Within LDA, Cs4 Li2 Na2 Se1 Te3 (#42) is found to have a mixing enthalpy with respect to P-4m2 Cs2NaLiTe2 and P-4m2 Cs2NaLiSe2 of 7.804 meV/atom and a harmonic average of the effective mass of holes over crystal directions of 0.794 m₀.